formula  system  functional  result
aqueous [Bi(C2H8N2)(H2O)5]³⁺ ion  distorted pentagonal bipyramidal, singlet, ligand bound by 2 amine N; ligand, in any protonation state: ethylenediamine  ωB97M-V/SMD//B3LYP-D4 with no outer waters  intrinsic atomic orbital charge on Bi 1.75 e; intrinsic atomic orbital charge on the ethylenediamine ligand 0.62 e; mean intrinsic atomic orbital charge per water ligand 0.13 e; intrinsic atomic orbital charge on the most positive H 0.438 e
aqueous [Bi(C2H3O2)(H2O)6]²⁺  dodecahedral, singlet, ligand bound by 2 carboxyl O; ligand, in any protonation state: acetate  ωB97M-V/SMD//B3LYP-D4 with no outer waters  intrinsic atomic orbital charge on Bi 1.81 e; intrinsic atomic orbital charge on the acetate ligand -0.60 e; mean intrinsic atomic orbital charge per water ligand 0.13 e; intrinsic atomic orbital charge on the most positive H 0.435 e